Calculated properties

Task: estimate the r2SCAN meta-GGA result for ZrSnTe4 [Imma].
Answer: mean density of states in a window of roughly ±0.4 eV centred on EF 0.435 states/eV per atom

Task: estimate the r2SCAN meta-GGA result for ScMnRh6 [Pmmm].
Answer: mean density of states in a window of roughly ±0.4 eV centred on EF 0.984 states/eV per atom and largest single-site spin moment (m_max) 3.862 μ_B

Task: estimate the r2SCAN+rVV10 result for neutral Ir on the Al site (11-fold site) in HfIrAl5 [P4/mmm] (56-atom supercell).
Answer: mean density of states in a window of roughly ±0.4 eV centred on EF 0.293 states/eV per atom

Q: What does r2SCAN meta-GGA give for a substitutional Co impurity at the Ti site (12-fold site) in Ti5Te4 [I4/m] (20% Co substitution)?
A: The mean density of states in a window of roughly ±0.4 eV centred on EF is 0.601 states/eV per atom, the degree of spin polarisation around EF is -6.83 %, the total magnetization of the cell is 1.739 μ_B and the largest single-site spin moment (m_max) is 1.744 μ_B.

Q: What does DFT (PBEsol) give for a neutral vacant Hf site (site 4 of 4) in Hf8CN7 [P2/m] (32-atom supercell)?
A: The mean density of states in a window of roughly ±0.4 eV centred on EF is 0.245 states/eV per atom.

Task: estimate the DFT (PBEsol) result for a substitutional Mg impurity at the Zn site in Hf4ZnN3 [P6_3/mmc] (1 of 6 replaced).
Answer: mean density of states in a window of roughly ±0.4 eV centred on EF 0.356 states/eV per atom

Q: What does HSE06 hybrid DFT give for HfCoSi [Pnma]?
A: The mean density of states in a window of roughly ±0.4 eV centred on EF is 0.487 states/eV per atom.

Task: estimate the mBEEF result for Mo4W2Si3 [C2].
Answer: mean density of states in a window of roughly ±0.4 eV centred on EF 0.449 states/eV per atom

Q: What does vdW-DF-cx give for Au5Ag [P4/mmm]?
A: The mean density of states in a window of roughly ±0.4 eV centred on EF is 0.290 states/eV per atom.

Task: estimate the r2SCAN meta-GGA result for a substitutional Ni impurity at the Rh site in ScHfIrRh [F-43m] (1 of 8 replaced).
Answer: mean density of states in a window of roughly ±0.4 eV centred on EF 0.594 states/eV per atom

Q: What does DFT (PBEsol) give for FeZn3 [I4/mmm]?
A: The mean density of states in a window of roughly ±0.4 eV centred on EF is 0.556 states/eV per atom, the degree of spin polarisation around EF is -37.06 % and the largest single-site spin moment (m_max) is 1.496 μ_B.

Task: estimate the r2SCAN meta-GGA result for Sr2Ni4Mg3Zn3 [Cmmm].
Answer: mean density of states in a window of roughly ±0.4 eV centred on EF 0.491 states/eV per atom, polycrystalline shear modulus in the Voigt-Reuss-Hill approximation 35.11 GPa, modulus of elasticity (Hill average) 89.79 GPa, νH 0.279, polycrystalline longitudinal sound velocity 4.702 km/s and polycrystalline shear wave velocity 2.604 km/s

Task: estimate the WC result for a substitutional Al impurity at the Pt site in orthorhombic PtSi [Pnma] (1 of 16 replaced) (remark: doubtful).
Answer: mean density of states in a window of roughly ±0.4 eV centred on EF 0.267 states/eV per atom

Q: What does SOGGA give for Cd substituting for Ir in Ba2IrO4 [I4/mmm] (1 in 5)?
A: The mean density of states in a window of roughly ±0.4 eV centred on EF is 0.474 states/eV per atom.

Q: What does GAM give for L12 TiPt3 [Pm-3m]?
A: The mean density of states in a window of roughly ±0.4 eV centred on EF is 0.917 states/eV per atom.

Task: estimate the BEEF-vdW result for Sr2Ir4ZnSn3 [P-4m2].
Answer: mean density of states in a window of roughly ±0.4 eV centred on EF 0.424 states/eV per atom

Task: estimate the HSE06 hybrid DFT result for a substitutional Bi impurity at the Ge site (9-fold site) in Ca5Ge3H [Fmmm] (1 of 12 replaced).
Answer: mean density of states in a window of roughly ±0.4 eV centred on EF 0.364 states/eV per atom

Task: estimate the r2SCAN+SOC result for La2Cd3Ga2 [C2/m].
Answer: mean density of states in a window of roughly ±0.4 eV centred on EF 0.571 states/eV per atom

Task: estimate the r2SCAN+SOC result for Ta3AlC2 [P63/mmc].
Answer: mean density of states in a window of roughly ±0.4 eV centred on EF 0.173 states/eV per atom

Task: estimate the r2SCAN+rVV10 result for Ni substituting for Co (site 3 of 3) in RuCo5Al6 [Cmmm] (10% Ni).
Answer: mean density of states in a window of roughly ±0.4 eV centred on EF 0.333 states/eV per atom

Q: What does DFT-LDA give for the neutral N interstitial in Ti5In3 [P6_3/mcm] (32-atom supercell)?
A: The mean density of states in a window of roughly ±0.4 eV centred on EF is 1.159 states/eV per atom.

Q: What does DFT (PBEsol) give for Au substituting for Pd (site 2 of 2) in TiPd3 [I4/mmm] (1 in 24)?
A: The mean density of states in a window of roughly ±0.4 eV centred on EF is 0.602 states/eV per atom.

Q: What does v2-sregTM give for Cr [Im-3m]?
A: The mean density of states in a window of roughly ±0.4 eV centred on EF is 0.753 states/eV per atom.

Task: estimate the optPBE-vdW result for a substitutional Cd impurity at the Mg site in MgY2N [P6_3/mmc] (1 of 8 replaced).
Answer: mean density of states in a window of roughly ±0.4 eV centred on EF 0.868 states/eV per atom

Task: estimate the HSE06 hybrid DFT result for a neutral vacant Ti site (site 1 of 3) in Ti5Ga2Sn [Fmmm] (32-atom supercell).
Answer: mean density of states in a window of roughly ±0.4 eV centred on EF 0.738 states/eV per atom

Task: estimate the SOGGA11 result for neutral Zr on the Sb site in ZrPd9Sb2 [P4/mmm] (24-atom supercell).
Answer: mean density of states in a window of roughly ±0.4 eV centred on EF 0.402 states/eV per atom

Task: estimate the DFT (PBEsol) result for Ti3Al2 [C2/m].
Answer: mean density of states in a window of roughly ±0.4 eV centred on EF 0.946 states/eV per atom, degree of spin polarisation around EF -0.33 % and largest single-site spin moment (m_max) 0.365 μ_B

Task: estimate the mBEEF result for A15 Nb3Te.
Answer: mean density of states in a window of roughly ±0.4 eV centred on EF 0.507 states/eV per atom

Task: estimate the r2SCAN meta-GGA result for Sc substituting for Ta in Ti6TaSiC4 [P-6m2] (1 in 4).
Answer: mean density of states in a window of roughly ±0.4 eV centred on EF 0.424 states/eV per atom

Task: estimate the DFT (PBEsol) result for NaCl-type CdSe.
Answer: mean density of states in a window of roughly ±0.4 eV centred on EF 0.285 states/eV per atom

Q: What does DFT (PBEsol) give for RbUAuTe3 [Cmcm]?
A: The mean density of states in a window of roughly ±0.4 eV centred on EF is 1.062 states/eV per atom, the degree of spin polarisation around EF is 98.95 % and the largest single-site spin moment (m_max) is 2.039 μ_B.

Q: What does vdW-DF2 give for a substitutional Au impurity at the Pt site (4-fold site) in Ca2TaPt3Si4 [C222] (1 of 9 replaced)?
A: The mean density of states in a window of roughly ±0.4 eV centred on EF is 0.464 states/eV per atom.